Task: estimate the PBE result for Mg$_4$O$_5$Zn(001) surface (Immm) (15.1 Å film).
Answer: ionization potential 4.63 eV